With DFT-r2SCAN, we obtain for the Nᵢ-As_N associate in gallium nitride (net spin 0 μB at charge +1 and 1 μB at charge 0, in a metastable form at charge +1) (remark: the pair isn't bound at some charges) a ΔQ (+1/0) of 1.16 amu^½ Å and a max. atomic displacement, +1/0 of 0.06 Å.
With r²SCAN on HSE06 geometries, we obtain for Sb_N in aluminum nitride (charge +2, spin 1, about Cs symmetry, nucleus: Al with 3 N at 1.83 to 1.86 Å and 1 Sb at 2.48 Å, 2.48 Å from the atom with the most spin, mean of 2 alike) a ²⁷Al nuclear quadrupole coupling constant (NQCC) of 16.0 MHz and a spin density integrated over the atom's Voronoi cell of 0.094 electrons.
With DD-RSH-CAM (Thomas-Fermi range), we obtain for amorphous indium-tantalum oxide with a cation ratio of In:Ta = 5:1 (remark: a learned potential made the glass; not checked against measurements; this method's gaps are too wide, to judge by measurements on In-Ga-Zn oxides; larger cells give narrower gaps) a calculated energy gap including band-tail states of 3.98 eV.
With harmonic transition-state theory on RPBE//rev-vdW-DF2, we obtain for the reaction cyclo[CH2CH2CH2CH2CH2CH2CH2CH2]* → cyclo[CH2CH2CH2CH2CH2CH2CH2CH]* + H* on Al/Cu-terminated η2-CuAl(001) (axes b < c < a) a log10 of the reverse rate constant in s⁻¹ at 300 °C, per site at unit coverages of 0.8 and a log10 of the reaction probability per gas-surface collision at 300 °C of -19.7.
Calculations on the Cl_O-Al_Zr associate in monoclinic zirconium dioxide (charge +1, spin 1/2, on the O site with 3 Zr at a mean 2.09 Å, about C1 symmetry, nucleus: O with 3 Zr at 2.06 to 2.17 Å, 2.65 Å from the atom with the most spin) with r²SCAN on HSE06 geometries (remark: this charge is never the stable one) yield a spin density integrated over the atom's Voronoi cell of 0.085 electrons.
With r²SCAN+rVV10, we obtain for the reaction In-O + HBr → In-Br + H-O of one molecule with one In-O bond in amorphous-phase InGaZnO₄ (at one 2.19 Å bond picked as typical, with the attacked In bonded to 6 O, and the leaving O to 4 In at angles of 108°, 112° and 139° to the bond) (remark: a learned potential made the glass; other bonds change too; the molecule falls apart with no barrier; the attacked bond doesn't fully break) a zero-point energy correction to the reaction energy (relative to the free gas and the empty glass) of 0.17 eV.
Calculations on an In atom (neighbours O at 2.08, 2.13, 2.16, 2.17 and 2.19 Å; nearest metal Ga at 3.07 Å; 2.22 Å from the defect) at an O vacancy with one H 3.3 Å away (charge 0; as H on metal; the missing O was bonded to 1 In, 1 Ga and 1 Zn; the metals nearest to the vacant site are In at 1.7 Å, Zn at 2.1 Å, In at 2.2 Å, Ga at 3.4 Å and In at 3.5 Å) in amorphous oxide with a metal composition of In:Ga:Zn = 2:1:2 with LAK on r²SCAN geometries (remark: not checked against measurements; a learned potential made the glass; the isotropic part lacks core polarization; this form is never the stable one in HSE06) yield an isotropic hyperfine constant A_iso of ¹¹⁵In of 252 MHz, a weakest principal hyperfine coupling to the indium-115 nucleus of 226 MHz, an intermediate-magnitude principal value of the ¹¹⁵In hyperfine tensor of 228 MHz and a strongest principal hyperfine coupling to the indium-115 nucleus of 302 MHz.
Calculations on the dissociation of adsorbed HfNCl into adsorbed HfCl and N on Hf/N-terminated HfN(100) with r²SCAN+rVV10//rev-vdW-DF2 (remark: this method puts whole depositions too far uphill) yield a ΔE of reaction with adsorbates at infinite separation of 2.80 eV.
Calculations on the neutral aqueous hydrolysis of Si(SiH₃)₃-H (a molecular model of silicon) at the Si–H bond (6 further explicit waters, in pure water, direct path with no adduct) with ωB97M-V/C-PCM//B3LYP-D4 (remark: this method missed its lab check) yield an activation free energy at 25 °C (largest rise from the reactants or any earlier minimum) of 155.6 kJ/mol and a log₁₀(k_TST/s⁻¹) per bond (pure H₂O, 25 °C) of -14.5.
Calculations on the etch step (*O)3Si(OH) + HF(g) → (*O)2SiF(OH) + *OH (HF breaking the Si-O back bond) on amorphous SiO₂ surface with 1.4 free OH/nm² (at the Si that starts bonded to O at 1.62, O at 1.63, O at 1.65 and O at 1.66 Å, whose 1.66 Å bond breaks, 1.45 nm² cell) with rev-vdW-DF2//r²SCAN+rVV10 (remark: r2SCAN+rVV10 missed its lab check on barriers; one patch of a glass that a learned potential made; one site of one small amorphous model; the surface is metastable, as it has a lower form) yield a ΔE‡ relative to the adsorbed reactants of 0.75 eV.
Calculations on the vapor-phase conversion of MoOF₄ and SiCl₄ into MoOClF₃ and SiCl₃F by exchange of ligands with PW6B95-D3(BJ)//ωB97X-D3(BJ) (remark: not checked against measurements) yield a ΔHr(T = 298 K) of -35.9 kJ/mol.
Calculations on F on O's site next to Fe on Ga's site in beta-Ga2O3 in C2/m (charge +1, spin 5/2, on the O site with 3 Ga at a mean 1.91 Å and the Ga site with 6 O at a mean 2.00 Å, about C1 symmetry, nucleus: F with 2 Ga at 1.92 to 2.20 Å and 1 Fe at 2.19 Å, part of the defect, 2.19 Å from the atom with the most spin) with r²SCAN on HSE06 geometries yield a spin density integrated over the atom's Voronoi cell of 0.042 electrons.
With DFT-HSE06, we obtain for the Hᵢ-Al_Y associate in cubic yttria in Ia3̄ (charge +2, spin 1/2, on the Y site with 6 O at a mean 2.28 Å, about C1 symmetry, nucleus: O with 4 Y at 2.23 to 2.38 Å, 2.75 Å from the atom with the most spin) (remark: the sign means little, as η is near 1) an eQV_zz/h at the ¹⁷O nucleus of -1.12 MHz and an EFG asymmetry parameter η of 1.
Calculations on Cl trapped at a vacancy of Ir in IrO2 in P42/mnm (Cl next to 4 O, including the vacancy's formation, Cl taken from HCl with release of H2, removed Ir referred to the pure element) with r²SCAN+rVV10 on rescaled r²SCAN geometries (remark: not checked against measurements) yield a solution energy E_sol excluding zero-point energy of 6.94 eV and a ZPE-corrected solution energy (ZPE from r2SCAN) of 6.94 eV.
With DFT-HSE06, we obtain for O_i near the a-HfO₂/a-In₂O₃ interface (0.0 Å into the amorphous HfO2 from interface 1, bonded to 1 Hf + 2 O at charge +2, bonded to 2 Hf + 1 In at charge -2) (remark: one site in one model; this method missed its lab check) a (0/-2) charge transition level above the a-HfO₂ VBM of 2.16 eV and a trap level (0/-2) below EC of a-HfO₂ of 3.40 eV.
With G0W0@ωB97X-D3(BJ)//ωB97X-D3(BJ), we obtain for gaseous RuOBr4 (name: tetrabromooxoruthenium) (remark: not checked against measurements) a binding energy of occupied level 7, counted from the highest, with levels of like energy grouped of 12.7 eV, a binding energy of occupied level 8, counted from the highest, with levels of like energy grouped of 13.4 eV, a binding energy of occupied level 9, counted from the highest, with levels of like energy grouped of 14.1 eV, a binding energy of occupied level 10, counted from the highest, with levels of like energy grouped of 16.2 eV, a binding energy of occupied level 11, counted from the highest, with levels of like energy grouped of 16.7 eV and a binding energy of occupied level 12, counted from the highest, with levels of like energy grouped of 24.1 eV.
Calculations on the Li_Mg-Li_Mg associate in magnesium oxide (charge 0, spin 1, about D2h symmetry, nucleus: Li with 4 O at 1.99 to 2.12 Å, part of the defect, 2.38 Å from the atom with the most spin, mean of 2 alike) with PBEsol on HSE06 geometries (remark: HSE06, which gave the structure, may spread the hole too far; not a gapped ground state in this method) yield an isotropic hyperfine constant a(⁷Li) of -1.42 MHz, a lithium-7 axial hyperfine parameter (A∥ − a_iso)/2 of -0.38 MHz, a ⁷Li quadrupolar coupling constant CQ of -0.03 MHz and a spin density integrated over the atom's Voronoi cell of -0.001 electrons.
With RPBE ΔSCF on r²SCAN+rVV10 geometries, we obtain for a Co atom (in C4CoO4; bonded to 4 C, and to 3 Cu of the surface; one of 2 alike) of reacted Co2(CO)8 (split into 2 × C4CoO4 (on Cu)) on clean (111) surface of copper (coverage 1.14 per nm²) (remark: not checked against measurements; other products may be lower; less sure for a transition metal in a compound) a Co 2p3/2 CLS (reference: Co bonded to 5 C and Co in Co₂(CO)₈ gas, adsorbate-free surface WF added) of -2.64 eV.
With rev-vdW-DF2, we obtain for TiF₄ adsorbed on the I-precovered Si-terminated C54-TiSi₂(111) surface (5.9 I/nm²) (1.36 nm² cell) (remark: this method missed its lab check on clean surfaces; the layer has a lower arrangement that the search missed) an adsorption energy E_ads (negative = bound) of -0.28 eV and a coverage-induced change in adsorption energy from the clean surface (positive if weaker) of -0.05 eV.
Calculations on the formation of RhCl(PF₃)* and PF₃* from RhCl(PF₃)₂* on rhodium (211) precovered with CH₃ at an areal density of 7.9 × 10¹⁴ cm⁻² (1.78 nm² cell) with harmonic transition-state theory on RPBE//rev-vdW-DF2 (remark: the layer rearranges into a higher form than its reference, and a lower one may exist; a pose with a barely broken bond is lower; an adsorbed state may be short-lived; the search may have missed a lower arrangement of the layer; only an estimate, as no saddle converged; may be too fast, as any rise to the separated fragments isn't counted; the reactant is unbound in this method, so this means little) yield a log10 of the forward rate constant in s⁻¹ at 200 °C of 11.7, a log10 of the forward rate constant in s⁻¹ at 300 °C of 11.9 and a log10 of the forward rate constant in s⁻¹ at 400 °C of 12.1.
Calculations on a Zn atom (neighbours O at 1.95, 1.95 and 2.03 Å; H at 1.63 Å; nearest metal Zn at 2.70 Å; 1.63 Å from the defect) at an O vacancy holding one H (charge +1; as H on metal; the missing O was bonded to 2 In and 2 Zn; nearest metals Zn at 1.9 Å, Zn at 2.0 Å, In at 2.2 Å, In at 2.4 Å and Ga at 3.3 Å) in amorphous oxide with a metal composition of In:Ga:Zn = 5:1:3 with HSE06 ΔSCF on r²SCAN geometries (remark: not checked against measurements; a learned potential made the glass; without the cell's charged background, about 0.2 eV higher per unit of positive charge) yield a Zn 2p chemical shift in binding energy, referenced to the average of all Zn sites in the defect-free film of 0.57 eV.
With r²SCAN+rVV10, we obtain for the band of the antisymmetric Si-H stretch of SiH3 bonded to Si (one mode per cell) at the reacting site after the step SiH4(g) → SiH3* + H* (at the two atoms of one dimer (bare Si and bare Si)) on Si₀.₅Ge₀.₅(001)-2×1 (clean) (2.5 nm² cell) (remark: not checked against measurements; the product may have lower forms) an IR band intensity per simulation cell (electric field along the surface normal) of 1.7 km/mol.
Calculations on Ir(100) slab with a CH₃C adsorbate layer (1.19 nm² cell) with rev-vdW-DF2 (remark: at best metastable in rev-vdW-DF2; a forced packing, past saturation) yield a mean reaction energy per adsorbate for forming the adlayer from CH₄(g) and H₂(g), at 11.8 nm⁻² of 1.93 eV.
Calculations on the reaction Cu(CH3CH(CH2)CH3)* → Cu(CH3C(CH2)CH3)* + H* on Al/Cu-terminated θ-CuAl2(101) with RPBE//rev-vdW-DF2 (remark: a bond is so stretched that an adsorbate may be little more than its pieces) yield an Ea from the adsorbed reactant of 0.89 eV.
Calculations on a Ga atom (bonded to 3 C, and to As of the surface) of intact adsorbed GaEt3 on pristine GaAs (110) facet (coverage 0.74 per nm²) with r²SCAN+rVV10 (remark: at best metastable, as a reacted form is lower) yield a shortest Ga-C bond distance of 1.99 Å, a maximum bond distance r_max(Ga–C) of 2.06 Å, an adsorbate–surface Ga–As bond length of 2.60 Å and a height z (z = 0 at the top heavy atom of the adsorbate-free surface) of 2.1 Å.
With ωB97M-V//ωB97X-D3(BJ), we obtain for the gas-phase dissociation V(NtBu)F3⁻ → VF3⁻ + NtBu (remark: not checked against measurements) a dissociation energy at 0 K of 3.77 eV.
Calculations on subsurface interstitial Si under the Al-terminated γ-TiAl(110) surface (indices of the four-atom cell, 1.5 Si atoms/nm², most stable site 2.15 to 5 Å deep) with rev-vdW-DF2 (remark: a whole plane shifted sideways, so it may depend on the slab's size; metastable, as a structure with a displaced host atom lies over 1 eV lower) yield a maximum displacement of the host atoms of 0.81 Å and a host deformation energy of 3.73 eV.
With DFT-r2SCAN, we obtain for an O atom (bonded to 3 In and 1 Ga; 2.84 Å from the defect) at an O vacancy holding two H (charge +2; as one H on metal and a hydroxyl; the missing O was bonded to 3 In and 1 Ga; nearest metals In at 2.1 Å, In at 2.2 Å, Ga at 2.4 Å, In at 2.4 Å and Ga at 3.7 Å) in amorphous oxide with a metal composition of In:Ga:Zn = 3:2:1 (remark: such values missed their lab check; a learned potential made the glass) a ¹⁷O QCC (C_Q) of -1.56 MHz and an EFG asymmetry parameter η of 0.54.
With harmonic transition-state theory on rev-vdW-DF2, we obtain for the bond scission of adsorbed HCN that gives CN* and H* on platinum (111) (remark: this method missed its lab check on barriers) a log10 of the forward rate constant in s⁻¹ at 200 °C of 4.5, a log10 of the forward rate constant in s⁻¹ at 300 °C of 6.1, a log10 of the forward rate constant in s⁻¹ at 400 °C of 7.2, a log10 of the reverse rate constant in s⁻¹ at 300 °C, per site at unit coverages of 5.2 and a log10 of the reaction probability per gas-surface collision at 300 °C of -1.1.
Calculations on an O atom (bonded to 2 In and 1 Ga; 2.71 Å from the defect) at an O vacancy (charge +2; the missing O was bonded to 3 In and 1 Ga; nearest metals In at 2.4 Å, In at 2.5 Å, Ga at 2.7 Å, In at 2.7 Å and Ga at 3.2 Å) in amorphous InGaO_x (In/Ga = 1/1) with LAK on r²SCAN geometries (remark: such values missed their lab check; a learned potential made the glass; the structure isn't a minimum in HSE06) yield a ¹⁷O QCC (C_Q) of 3.83 MHz.
Calculations on monoclinic (P21/c) Hf0.5Zr0.5O2 with La on 6.25% of the cation sites and Cl on 3.12% of the anion sites (stress-free, one quasi-random Hf15Zr15La2O62Cl2 cell) with r²SCAN+rVV10 (remark: not checked against measurements) yield a total energy difference with respect to the polar Pca2_1 polymorph of -36.7 meV per formula unit.
Calculations on an ordered monolayer of the thiol C11H24S (R-SH → RS* + ½ H2, R = undecyl) on (111) face of bare aluminum (4.84 molecules per nm², 1 per cell) with optB88-vdW on rev-vdW-DF2 geometries (remark: this kind of calculation missed its lab check; such changes were mostly too negative; noisy by about 0.05 eV; a thicker slab binds a little more weakly) yield a ΔΦ of -0.86 eV.